| crystal | space group | case | functional | remark | result |
|---|---|---|---|---|---|
| bixbyite In₂O₃ | Ia3̄ | N_O–Hᵢ center, charge 0, C1 symmetry, local vibrational mode: the 2nd highest of 4, a bend or wag of H across its bond to N | r2SCAN | - | H→D isotope shift of the defect's harmonic vibrational frequency -288.2 cm^-1; harmonic H/D frequency ratio with the defect's H replaced by D 1.398 |
| beta-PdBi₂ | - | crystal structure from r2SCAN | PBEsol | without dispersion, so weakly bound layers or chains may lie too far apart; the lattice has imaginary phonons at 295 K in one or more functionals | G/A (ballistic) across (001) 0.551 ×10¹⁵ S/m²; G/A (ballistic) across (100) 0.595 ×10¹⁵ S/m²; G/A (ballistic) across (110) 0.640 ×10¹⁵ S/m²; G/A (ballistic) across (101) 0.603 ×10¹⁵ S/m²; G/A (ballistic) across (111) 0.640 ×10¹⁵ S/m² |
| *CH₃CH₂CH₂CH₃ → *CH₃CH₂CH₂CH₂ + *H over Ru(0001) | - | - | harmonic transition-state theory on RPBE//rev-vdW-DF2 | - | log10 of the reverse rate constant in s⁻¹ at 300 °C, per site at unit coverages 6.8; base-10 logarithm of the reactive sticking coefficient at 300 °C -13.7 |
| amorphous SiO₂ capacitor with TaN(001) electrodes and 4.0 excess O atoms per nm² | - | O atom (bonded to 2 Si at 1.59 to 1.61 Å with an angle of 144°; 4.7 Å into the amorphous SiO2 from the electrode's outer plane) in a stack | r2SCAN ΔSCF | atoms' shifts narrowly missed their lab check; one small model of the interface; the shift's zero is unsure by a few tenths of an eV | O 1s core-level shift with respect to the mean binding energy in a-SiO₂ 3–5.5 Å from the metal -0.12 eV |